- MgZnSe2 in Pmc21: r2SCAN+rVV10 and r2SCAN C11 89.1 GPa, C12 45.7 GPa, C13 37.2 GPa, C22 89.3 GPa, C23 40.4 GPa, C33 100 GPa
- MgAs₂ in I4₁22, No. 98, at 600 K: r²SCAN third-order anharmonic force in classically sampled thermal configurations as a percent of the harmonic force 25, four-phonon scattering as a percentage of all scattering of heat-carrying phonons 15, percent of lattice heat conduction due to interband phonon tunneling 4
- ScMo2AlC2 in P63/mmc: r²SCAN EPC constant λ 0.61, proportion of the total e-ph coupling strength λ carried by the three lowest-lying branches 23 %, superconducting T_c 3.7 K, superconducting Tc from anisotropic theory 4.3 K, superconducting transition temperature from the McMillan formula 4.6 K, T_c^AD 4.7 K
- AsTe in Fm3̄m, No. 225: r2SCAN+rVV10 arsenic phonon band centre 103 cm^-1, tellurium phonon band centre 89 cm^-1